DFT results

Calculations on a selenium-vacancy complex (Se_Si–V_Si) in c-Si (lowest-energy configuration for each charge state) with HSE06 (remark: the spin is unsure; a charge isn't stable at this strain) yield a charge transition level ε(0/-1) relative to the VBM at +2% biaxial strain in the (001) plane, most favorable defect orientation of 0.866 eV.